{"compound": "orthorhombic In2GaAlPAs3", "space_group": "Fmm2", "method": "hybrid DFT (HSE06)", "remark": "doubtful: it includes the strain energy of another functional's geometry", "ΔH_mix relative to In3AlPAs3 (Pmm2) and Ga3AlPAs3 (Pmm2) [meV/atom]": 7.514}
{"compound": "orthorhombic Cs2PdTe2", "space_group": "Immm", "method": "DFT (r2SCAN)", "calculated smallest direct gap [eV]": 1.520}
{"compound": "tetragonal Al2GeTe", "space_group": "I-42d", "system": "substitutional Se on the Te site, 1 out of 10", "method": "DFT (r2SCAN)", "cell parameter a [angstrom]": 5.955, "unit-cell parameter c [angstrom]": 11.93, "mean distance between the dopant and its 4 nearest neighbours [angstrom]": 2.600, "per-atom volume change ΔV/V0 [%]": -1.181}
{"compound": "Cs2AgFeCl6", "space_group": "Fm-3m", "system": "(110) surface, 7.1 Å film", "method": "DFT (PBEsol)", "remark": "not the ground state", "net magnetic moment μ [μB/atom]": 0.50}
{"compound": "(001) orthorhombic Ta8Pt surface", "space_group": "Fmmm", "system": "13.6 Å thin film", "method": "DFT (PBEsol)", "electronic DOS in a window of about ±0.2 eV centered on the Fermi energy [states/eV per atom]": 1.000}
{"compound": "tetragonal Mo2CoNi", "space_group": "I4/mmm", "system": "neutral Mo vacancy defect, 32-atom host supercell", "method": "DFT (r2SCAN)", "average displacement of first-nearest-neighbor atoms away from the defect site [angstrom]": -0.036, "largest displacement of a host atom [angstrom]": 0.086}
{"compound": "hexagonal NbAu2", "space_group": "P6/mmm", "method": "HISS", "electronic DOS in a window of about ±0.4 eV centered on the Fermi energy [states/eV per atom]": 0.240}
{"compound": "(001) monoclinic Cu6Zn5Ge surface", "space_group": "P2/m", "system": "12.7 Å thin film", "method": "hybrid DFT (HSE06)", "calculated band gap [eV]": 0.00}
{"compound": "(110) tetragonal Sc2RhPd surface", "space_group": "P4/mmm", "system": "6.8 Å thin film", "method": "r²SCAN+SOC", "remark": "doubtful", "electronic DOS in a window of about ±0.2 eV centered on the Fermi energy [states/eV per atom]": 0.541}
{"compound": "(110) tetragonal V2NbTa2C5 surface", "space_group": "I4/mmm", "system": "8.7 Å thin film", "method": "DFT (r2SCAN)", "E_vac − EF [eV]": 3.75}
{"compound": "tetragonal TiAgAl2", "space_group": "I-4m2", "system": "neutral N interstitial, 36-atom cell, chemical potentials of the pure elements", "method": "hybrid DFT (HSE06)", "remark": "doubtful: it includes the strain energy of another functional's geometry", "formation energy E_f [eV]": -1.62}
{"compound": "monoclinic Sc8C2TeSeS2", "space_group": "C2/m", "method": "DFT (r2SCAN)", "electronic DOS in a window of about ±0.4 eV centered on the Fermi energy [states/eV per atom]": 0.577, "ΔH_mix relative to Sc4CSeS (Imma) and Sc4CTeS (Imma) [meV/atom]": -0.932}
{"compound": "(010) monoclinic In2Ga3P4As surface", "space_group": "Cm", "system": "4.0 Å thin film", "method": "DFT-LDA", "conduction band minimum below the vacuum level [eV]": 3.85}
{"compound": "monoclinic SrVP2O8", "space_group": "C2/m", "method": "DFT (r2SCAN)", "highest spin moment of any atom [μ_B]": 0.861}
{"compound": "tetragonal Ga6AlSn", "space_group": "P4/mmm", "system": "neutral Ga vacancy defect (next to 4 Al and 8 Ga), 32-atom host supercell", "method": "PBEsol+D3(BJ)", "remark": "doubtful", "electronic DOS in a window of about ±0.4 eV centered on the Fermi energy [states/eV per atom]": 0.477}
{"compound": "RuBiSb", "space_group": "P21/c", "system": "(110) surface, 8.7 Å film", "method": "HLE16", "E_vac − EF [eV]": 5.04}
{"compound": "(010) orthorhombic ScZrGe4 surface", "space_group": "Amm2", "system": "7.6 Å thin film", "method": "DFT (r2SCAN)", "E_surf [J m⁻²]": 1.63}
{"compound": "(11-20) hexagonal TaNbN2 surface", "space_group": "P-6m2", "system": "7.3 Å thin film", "method": "vdW-DF-cx", "electronic DOS in a window of about ±0.2 eV centered on the Fermi energy [states/eV per atom]": 0.523}
{"compound": "orthorhombic MgVO3", "space_group": "Cmcm", "system": "substitutional Ga on the vanadium site, 1 out of 6", "method": "r²SCAN+rVV10", "total spin moment ms of the cell [μ_B]": 4, "highest spin moment of any atom [μ_B]": 0.740}
{"compound": "cubic barium disilicide (BaSi2)", "space_group": "P4332", "system": "substitutional Cr on the Si site, 1 out of 16", "method": "r²SCAN+rVV10", "remark": "doubtful: the moment doesn't fit the electron count, so bands are partly filled on this k-mesh", "total spin moment ms of the cell [μ_B]": 4.813, "highest spin moment of any atom [μ_B]": 3.791}
{"compound": "Ba2PdGe", "system": "(11-20) film, about 9 Å thick (on the ordered crystal's own axes), with Au for the outermost Pd", "method": "DFT (r2SCAN)", "E_vac − EF [eV]": 2.74}
{"compound": "trigonal Cd5HgSeTe5", "space_group": "P3m1", "system": "substitutional Ga on the Hg site, 1 out of 4", "method": "DFT (PBEsol)", "remark": "doubtful: the moment doesn't fit the electron count, so bands are partly filled on this k-mesh", "total spin moment ms of the cell [μ_B]": 0.555, "highest spin moment of any atom [μ_B]": 0.092}
{"compound": "trigonal RuNi2Al3", "space_group": "P-3m1", "system": "substitutional Ge on the Al site (next to 6 Ni and 2 Ru), 1 out of 18", "method": "BEEF-vdW", "electronic DOS in a window of about ±0.4 eV centered on the Fermi energy [states/eV per atom]": 0.538}
{"compound": "(11-20) trigonal TaCrGaC surface", "space_group": "P-3m1", "system": "4.5 Å thin film", "method": "DFT (r2SCAN)", "mean nearest-neighbour (NN) spacing [angstrom]": 2.119, "slab thickness between the outermost nuclei [angstrom]": 3.060, "min. internuclear distance [angstrom]": 1.874}
{"compound": "(100) tetragonal Ti8Ta surface", "space_group": "I4/mmm", "system": "8.7 Å thin film", "method": "r²SCAN+D3(BJ)", "E_vac − EF [eV]": 3.25}
{"compound": "cubic HfZr3Ru4Co16", "space_group": "P-43m", "method": "PET-OMat-S (machine-learned potential)", "transverse elastic wave velocity in the polycrystal [km s⁻¹]": 2.672, "Debye temperature derived from elastic moduli [K]": 380.1}
{"compound": "CsAgBr2", "system": "(100) film, about 10 Å thick, with Li for the outermost Ag", "method": "DFT (PBEsol)", "conduction band minimum below the vacuum level [eV]": 2.54}
{"compound": "tetragonal Mg2CdHgSe4", "space_group": "I-42m", "system": "substitutional As on the Se site, 1 out of 16", "method": "PET-OMat-S (machine-learned potential)", "substitution energy E_sub [eV]": 1.85}
{"compound": "(001) monoclinic Ta2Pd4Au3 surface", "space_group": "C2/m", "system": "16.3 Å thin film", "method": "DFT (r2SCAN)", "E_vac − EF [eV]": 4.85}
{"compound": "wurtz-stannite Cu2HgSiS4", "system": "substitutional Ge on the Hg site, 1 out of 4", "method": "DFT (PBEsol)", "substitution energy E_sub [eV]": 0.43}
{"compound": "trigonal HfPd3Al2", "space_group": "P-3m1", "system": "substitutional In on the Pd site (next to 7 Al, 1 Hf and 6 Pd), 1 out of 18", "method": "DFT (r2SCAN)", "cell parameter a [angstrom]": 4.444, "unit-cell parameter c [angstrom]": 11.15, "mean distance between the dopant and its 14 nearest neighbours [angstrom]": 2.926, "per-atom volume change ΔV/V0 [%]": 1.692}
{"compound": "rhombohedral Fe3Te8", "space_group": "R-3", "system": "substitutional Cr on the Fe site, 1 out of 9", "method": "DFT (r2SCAN)", "substitution energy E_sub [eV]": -1.01}